Computed values

When MoSBr (space group P$\bar{1}$) is calculated with r²SCAN+rVV10, the E$_f$ is -0.83 eV atom⁻¹.